Simulation summary

InGaZnO4 (space group P2/m), Si_{Ga}–Si_{Ga} complex, Ga and Zn ordered in rows, charge +2, atom: O with 1 Si at 1.66 Å, 1 Ga at 2.01 Å and 1 Zn at 2.12 Å, 1.7 Å from the defect; PBEsol ΔSCF on r2SCAN geometries (remark: such values missed their lab check); O 1s binding energy shift with respect to the corresponding site in the pristine bulk: 1.28 eV; O 1s core-level shift with respect to the site-averaged pristine bulk value: 1.54 eV